r²SCAN run on CaNiAsN in P4/nmm finished: bulk modulus = 113 GPa